DFT results

monoclinic intermetallic Cu7Zn (space group P2/m) | PET-OMAD-S (machine-learned potential) (remark: without LO-TO splitting) | highest phonon wavenumber at q = 0 (without LO–TO splitting) 251 1/cm
cubic stannic selenide (SnSe2) (space group Fd-3m) | DFT-LDA (remark: without LO-TO splitting) | highest phonon wavenumber at q = 0 (without LO–TO splitting) 233 1/cm
rhombohedral barium scandium niobium oxide BaSc2NbO6 (space group R32) | SevenNet-l3i5 (machine-learned potential) (remark: without LO-TO splitting) | highest phonon wavenumber at q = 0 (without LO–TO splitting) 696 1/cm
trigonal ordered Hg0.5Zn0.5S (space group P3m1) | Stillinger-Weber (force field) (remark: without LO-TO splitting) | highest phonon wavenumber at q = 0 (without LO–TO splitting) 449 1/cm
theta-CuGa2 (space group P4/mmm) | DFT (PBEsol) (remark: without LO-TO splitting) | highest phonon wavenumber at q = 0 (without LO–TO splitting) 257 1/cm
monoclinic Ge1 Hf5 N8 (space group Pm) | PET-MAD-S 1.6 (machine-learned potential) (remark: without LO-TO splitting) | highest phonon wavenumber at q = 0 (without LO–TO splitting) 861 1/cm
cubic lead tantalum titanium oxide Pb2TaTiO6 (space group Fm-3m) | MACE-MPA-0 (machine-learned potential) (remark: without LO-TO splitting) | highest phonon wavenumber at q = 0 (without LO–TO splitting) 652 1/cm
orthorhombic ordered Nb0.25Ta0.75Si (space group Pmm2) | PET-OMAD-S (machine-learned potential) (remark: without LO-TO splitting) | highest phonon wavenumber at q = 0 (without LO–TO splitting) 408 1/cm